First-principles data

NiNbZrP in P21/m by r2SCAN meta-GGA => Nb NQCC (absolute value) 25.9 MHz, maximum niobium nuclear quadrupole resonance (NQR) frequency 4.31 MHz, EFG Vzz (Ni) 0.79 ×10²¹ V/m², electric field gradient asymmetry η at the nickel nucleus 0.86, Ni NQCC (absolute value) 3.10 MHz, maximum nickel nuclear quadrupole resonance (NQR) frequency 1.73 MHz
Au2HfSc in P4/mmm by r2SCAN meta-GGA => 450 nm reflectance 30 %, 550 nm reflectance 38 %, 633 nm reflectance 49 %, 650 nm reflectance 50 %
UCl2F2 in C2/m by r2SCAN+rVV10 => magnetization M 0.40 μB/atom
β-USi2 by r2SCAN meta-GGA => worst-axis ρ0λ 35.3 ×10⁻¹⁶ Ω m²